r²SCAN+rVV10//rev-vdW-DF2 run on reaction Pt(CH3)(cod)* → Pt(CH3)* + cod* on Si-terminated PtSi(011) (axes b < a < c), cod: 1,5-cyclooctadiene (remark: the same calculation in rev-vdW-DF2 missed its lab check; a much lower path may exist; DFT didn't follow the whole path) finished: ETS − EIS, with the adsorbed reactant as initial state = 1.60 eV